First-principles data

We ran HSE06 on the neutral Sb vacancy (V_Sb) in orthorhombic Cs2Li4AsSb (Pmm2, no. 25) (32-atom supercell, elemental reference states) (remark: doubtful: it includes the strain energy of another functional's geometry) and found that its defect formation energy is 4.04 eV. We ran HSE06 on a neutral Ga-on-Ir antisite defect (Ga_Ir) (site 1 of 3) in tetragonal ordered IrGa0.2Al0.8 (P4/mmm, no. 123) (40-atom supercell, elemental reference states) (remark: doubtful: it includes the strain energy of another functional's geometry) and found that its defect formation energy is 3.38 eV. We ran PBEsol on a neutral As-on-Sb antisite defect (As_Sb) (site 3 of 4) in monoclinic Ga5Al3As4Sb4 (Cm, no. 8) (32-atom supercell, elemental reference states) and found that its defect formation energy is -0.55 eV. When a neutral Ta-on-Fe antisite defect (Ta_Fe) in cubic TaFe4In (F-43m, no. 216) (24-atom supercell, elemental reference states) is calculated with PET-OMat-S (machine-learned potential), the defect formation energy is 0.96 eV.